## V2Pd8NiRu (C2/m), +1.6% uniaxial strain along [010]
HISS results
computed bandgap: 0.00 eV

## MoS3TeZr (P3m1)
LDA (VWN) results
total magnetic moment per atom: 0.00 μ_B/atom

## Al2Co3Ge2 (Immm), -1% (100) biaxial strain
PBEsol results
min. optical phonon freq. at Γ (imag. as negative): 118.1 cm-1

## titanium monoaluminide (Fd-3m)
vdW-DF2 results
computed bandgap: 0.00 eV
measured: TiAl (phase not stated): band gap 0 eV (metallic, no gap)

## Zr2Sn3S7Se3 (P3m1)
MACE-MPA-0+D3(BJ) (machine-learned potential) results
E_form: -0.91 eV per atom

## C2Cr2Sr (I4/mmm), -0.5% (001) biaxial strain
PBEsol+DMFT results
computed bandgap: 0.00 eV

## Cd3PBrI2 (Pm)
HSE06 results
computed smallest direct gap: 2.142 eV

## SrGeF6 (Fm-3m), -2.4% biaxial strain in the (111) plane
PBEsol results
low-frequency dielectric constant: 4.6